First-principles data

## CdHgZnSe3 (space group Cm)
PET-OMAD-S (machine-learned potential) results
bulk modulus: 53 GPa

## YScAu2Ge2 (space group P3m1)
PET-OMat-S (machine-learned potential) results
bulk modulus: 95 GPa

## Sr3Se2Te (space group P-3m1)
SOGGA results
bulk modulus: 42 GPa

## RbAuF6 (space group R-3m)
LDA results
bulk modulus: 38 GPa

## Ti2IrGe5 (space group C222)
PBEsol results
bulk modulus: 142 GPa

## ordered Cd0.6Zn0.4S0.8Te0.2 (space group R3m)
PBEsol results
bulk modulus: 61 GPa

## Ta5Ru3 (space group P4/mmm)
MACE-MPA-0 (machine-learned potential) results
remark: doubtful: the cell is unstable against strain in DFT
bulk modulus: 260 GPa

## BaSnTe2 (space group P4/mmm)
PBEsol results
bulk modulus: 37 GPa

## RuCoPbO6 (space group P312)
PBEsol results
bulk modulus: 90 GPa

## LaGaSe2 (space group P21)
HSE06 results
bulk modulus: 54 GPa

## TiAlC2 (space group P4/mmm)
LDA results
bulk modulus: 240 GPa

## Na2LaBiSe4 (space group P2/m)
MACE-MPA-0 (machine-learned potential) results
bulk modulus: 33 GPa